formula	symmetry	functional	formation energy from the elements [eV per atom]
ScSbN	Cmce	r²SCAN+rVV10	-1.43
hexagonal Ac$_2$O$_2$Se	P6$_3$/mmc	r²SCAN+rVV10	-3.38
cubic FrAu	Pm$\bar{3}$m	r2SCAN	-0.30
tetragonal Ag$_2$MnSnTe$_4$	I$\bar{4}$2m	r²SCAN+rVV10	-0.22